First-principles data

AgV<sub>3</sub>O<sub>8</sub> [No. 11] / r2SCAN meta-GGA / hole mass (at 3° from the normal to the bc plane): 3.6 m_e / hole mass (at 3° from c): 8.6 m_e / hole mass (along b): 32 m_e
YbIrF<sub>7</sub> [No. 4] / r2SCAN meta-GGA / hole mass (at 3° from c): 18 m_e / hole mass (along b): 25 m_e